Simulation summary

compound; symmetry; system; theory; remark; result; lab value
MgPbGe2N4; Cm; at 4 GPa; DFT-PBE; -; calculated smallest direct gap 1.341 eV; -
calcite CaCO₃; -; pressurized to 2 GPa; DFT-PBEsol; -; "lattice constant a 4.987 Å; lattice constant c 16.58 Å; density 2.793 g/cm³; mean distance to the nearest neighbour 1.500 Å; shortest distance from Ca to its first shell of neighbours 2.329 Å; longest distance from Ca to its first shell of neighbours 2.329 Å"; CaCO3 (calcite, R-3c) at ambient pressure: a = 4.99, c = 17.062 Å (powder, precipitated at 80 C, no additive, XRD), density = 2.71 g/cm³ (at STP)
matlockite-type CaHBr; -; ε_biax = +2% in the (001) plane; PBE+D3; -; "energy relative to the unstrained cell 3.423 meV/atom; mean in-plane stress, positive in tension 1.354 GPa"; -
NbWS2Se2; -; sheet; DFT-PBEsol; doubtful; work function 5.4 eV; -
SnPb4SSe4; I4mm; -; DFT (LDA); doubtful: the gap is so narrow that the bands may be crossed or inverted; calculated band gap 0.0 eV; -
Pb₅HgS₆; P6̄m2, #187; -; DFT-PBE; doubtful: the gap is so narrow that the bands may be inverted; hole mass (harmonic mean over directions) 0.252 m_e; -
TiSbSe₂Te₂; Pm, #6; -; DFT-PBE; -; "density 5.293 g/cm³; mean distance to the nearest neighbour 2.681 Å; lattice constant a 6.924 Å; lattice constant b 3.752 Å; lattice constant c 7.042 Å; β of the conventional cell 92.31 °"; -
SnSb₂Se₂Te₂; R3̄m, #166; ε_biax = -0.8% in the (0001) plane; DFT (LDA); -; volume 27 Å³/atom; -